First-principles data

With optB88-vdW//r2SCAN+rVV10, we obtain for an inhibitor layer of hexanethiol (bound by HexSH + OH* → C6H13S* + H2O) on amorphous SiO2 with 4.1 OH per nm² (1.45 nm² cell) (remark: r2SCAN+rVV10 missed its lab check on layers' densities and losses; one patch of a glass that a learned potential made; the full layer is unfavourable at 200 °C and 100 Pa; the slab has a lower form; this layer may not form) a ΔE per molecule added, θ = 2.8 → 3.4 nm⁻² of 0.09 eV and a ΔE per molecule added, θ = 3.4 → 4.1 nm⁻² of 0.84 eV.
Calculations on an O atom (neighbours Ga at 1.84 Å (which has 4 O), Zn at 1.94 Å (4 O), In at 2.14 Å (6 O); 3.08 Å from the defect) at an O vacancy (charge +2; the missing O was bonded to 1 Ga and 2 Zn; nearest metals Ga at 2.0 Å, Zn at 2.1 Å, Zn at 2.7 Å, Ga at 3.1 Å and Ga at 3.1 Å) in amorphous InGaZnO4 (cooled at 3 K/ps) (1 eV broadening, energy scale calibrated to ZnO's measured peak) with LAK with a full core hole on r2SCAN geometries (remark: such values missed their lab check; a learned potential made the glass; the structure isn't a minimum in HSE06; includes a lasting rearrangement of the glass) yield an oxygen K-edge XAS onset (0.25 Mb cross-section threshold) of 531.98 eV, an O K-edge absorption centroid position in the 528–548 eV window of 538.43 eV, an O K-edge XAS peak position (1st of 2 peaks) of 534.5 eV and an O K-edge absorption peak energy (2nd of 2 peaks) of 543.2 eV.